Calculated properties

r2SCAN on r2SCAN+rVV10 geometries predicts that a Pca2_1 HfO2 (100) slab in vacuum (6 cation layers) (polar c axis, coverage of 4 H2O per 25 Å² on each face) (remark: not checked against measurements) has a ΔE vs. bulk m-phase (P21/c) and free H2O at 0 K of -202.0 meV per cation and a polymorph energy of the bulk from which the slab was cut, measured from the monoclinic (P21/c) bulk of 61.7 meV per cation.